GaAs, N–H complex (N_As–H_i), minimum-energy configuration at every charge state by DFT (r2SCAN) -> donor level (0/1+) above E_v 0.71 eV, pressure coefficient of the (+1/0) transition level relative to the valence band maximum -15 meV/GPa, shift per unit pressure of the (+1/0) trap depth measured from the conduction band edge, E_C − E_T 126 meV/GPa
wurtzite AlN in P63mc, As on N's site by r²SCAN with HSE06 band edges (remark: a charge may not be stable; an unsure finite-size correction; the host's gap may be too narrow) -> transition level (3+/6+) above E_v 0.18 eV, transition level (3+/6+) below E_c 5.42 eV
cubic perovskite TiSrO3, interstitial Si atom (Si_i) by r²SCAN with HSE06 band edges + a hydrogenic model with r²SCAN's band mass (remark: a lower state may be missing; the host's gap is unsure) -> donor level (0/1+) above E_v 3.33 eV, donor level (0/1+) below E_c 0.00 eV
corundum-type Ga2O3, substitutional P impurity at the O site (P_O) by G0W0@r²SCAN + r²SCAN relaxation energies (remark: the host's gap may be too narrow; not converged with the cell's size; not checked against measurements) -> transition level (1+/3+) above E_v 3.12 eV, transition level (1-/1+) above E_v 3.59 eV
rutile TiO2 in P42/mnm, substitutional Ag impurity at the Ti site (Ag_Ti), overall spin moment 0 μB when the defect charge is +1, 1 μB when it is 0 by hybrid DFT (HSE06) (remark: the same atoms are lower as another defect; depends on the cell's size) -> donor level (0/1+) above E_v 0.68 eV, donor level (0/1+) below E_c 2.74 eV
CdI2-type HfS2, substitutional C impurity at the S site (C_S) by r²SCAN+rVV10 with HSE06 band edges -> double donor level (1+/2+) above E_v 0.57 eV, double donor level (1+/2+) below E_c 1.28 eV, transition level (2-/1+) above E_v 0.73 eV, transition level (2-/1+) below E_c 1.13 eV
α-Al2O3 in R-3c, interstitial Ru atom (Ru_i), overall spin moment 2 μB when the defect charge is 0, 1 μB when it is -1 by HISS (remark: the spin is unsure; one charge is never the lowest (negative U); this method missed its lab check) -> acceptor level (1-/0) above E_v 7.61 eV, acceptor level (1-/0) below E_c 1.84 eV
cubic ordered In0.75Al0.25As in P-43m, substitutional Sn impurity at the In site (Sn_In), ordered phase of the alloy by DD-RSH-CAM + a hydrogenic model with r²SCAN's band mass (remark: spin-orbit coupling matters here, and is left out; this method missed its lab check) -> donor level (0/1+) above E_v 1.15 eV, donor level (0/1+) below E_c 0.00 eV
an adatom of Li on free-standing monolayer h-BN by rev-vdW-DF2 (remark: such values missed their lab check) -> donor level (0/1+) above E_v 2.32 eV, ε(+1/0) − E_vac -3.65 eV
tetragonal ZrO2, substitutional Ru impurity at the Zr site (Ru_Zr) by DD-RSH-CAM (remark: less sure for a partly filled d or f shell) -> transition level (1+/4+) above E_v 1.93 eV, transition level (1+/4+) below E_c 4.74 eV, donor level (0/1+) above E_v 2.82 eV, donor level (0/1+) below E_c 3.85 eV, acceptor level (1-/0) above E_v 3.58 eV, acceptor level (1-/0) below E_c 3.08 eV
hexagonal La2O3 in P-3m1, substitutional Al impurity at the La site (Al_La), overall spin moment 0 μB when the defect charge is 0, 1 μB when it is -1 by DFT (r2SCAN) (remark: this method missed its lab check) -> acceptor level (1-/0) above E_v 4.05 eV, acceptor level (1-/0) below E_c 0.18 eV
free-standing 2H-WS2 monolayer with Hf at the S site by hybrid DFT (HSE06) (remark: such values missed their lab check) -> donor level (0/1+) above E_v 0.34 eV, donor level (0/1+) below E_c 2.03 eV, ε(+1/0) − E_vac -5.78 eV
rhombohedral TiBaO3 in R3m, interstitial Cr atom (Cr_i) by r²SCAN with HSE06 band edges (remark: a lower state may be missing; less sure for a partly filled d or f shell; a charge may not be stable; the host's gap is unsure) -> transition level (3+/4+) above E_v 1.07 eV, transition level (3+/4+) below E_c 2.89 eV
adsorbed Se atom on suspended monolayer SnSe with the puckered, black-phosphorus-like structure by hybrid DFT (HSE06) (remark: the carrier is lower when delocalised; one charge is never the lowest in HSE06 (negative U); such values missed their lab check) -> double donor level (1+/2+) above E_v 0.04 eV, double donor level (1+/2+) below E_c 1.56 eV, ε(+2/+1) − E_vac -4.73 eV, donor level (0/1+) above E_v -0.18 eV, donor level (0/1+) below E_c 1.78 eV, ε(+1/0) − E_vac -4.95 eV
alpha-Si3N4, interstitial Pt atom (Pt_i) by G0W0@r²SCAN + r²SCAN relaxation energies (remark: a lower state may be missing; spin-orbit coupling matters here, and is left out; less sure for a partly filled d or f shell; a charge may not be stable; an unsure finite-size correction; the carriers may be the host's own; the host's gap may be too narrow; not converged with the cell's size; not checked against measurements) -> transition level (4-/2-) above E_v 6.45 eV
m-HfO2, substitutional Sr impurity at the Hf site (Sr_Hf) by hybrid DFT (HSE06) (remark: a charge may not be stable; the host's gap may be too narrow) -> transition level (2-/0) above E_v 1.23 eV, transition level (2-/0) below E_c 4.46 eV